Zn2OSe (I-42d)
functional: r2SCAN+rVV10
volume per atom: 16 Å^3/atom

CuZnCoFeS4 (I-4)
functional: r2SCAN+rVV10
calculated VBM–CBM gap: 0.3 eV

BeF2 (P42/mnm)
functional: r2SCAN0
calculated direct gap E_g^dir: 11.72 eV
density ρ: 1.69 g/cm³
decomposition energy (negative if stable): 13 meV per atom
lab value: BeF2 (amorphous): density = 1.986 g/cm³ (298 K)

Cu2Rb3O5(021) (Cmcm)
functional: r2SCAN meta-GGA
specific surface energy: 0.2 J/m2

SnCa2S4 (Pbam)
functional: r2SCAN meta-GGA
r2SCAN-calculated ε_inf: 6.06

RbB4CN3 (Amm2)
functional: r2SCAN+rVV10
net spin moment: 0.0 μB/atom

RhNbO4 (P-421m)
functional: G0W0 from r2SCAN
calculated G₀W₀ quasiparticle band gap: 2.18 eV

In4Co3Mg3 (Im-3m)
functional: r2SCAN meta-GGA
remark: the magnetic order is undecided
largest atomic magnetic moment: 1.55 μ_B
μ_0M_s: 0.00 T
absolute value of the spin polarization at E_F: 0.00 %
energy change from FM to the most stable non-FM ordering: -2 meV per magnetic atom